Within LAK on r²SCAN geometries, an In atom (bonded to 6 O; 2.56 Å from the defect) at interstitial H (charge +1; as a hydroxyl; nearest metals Zn at 2.4 Å, Ga at 2.5 Å, Ga at 2.5 Å, In at 2.6 Å and In at 3.0 Å) in low-density amorphous InGaZnO₄ (5.53 g/cm³) (remark: such values missed their lab check, which had only other elements; a learned potential made the glass) is found to have a ¹¹⁵In quadrupolar coupling constant C_Q of 235 MHz.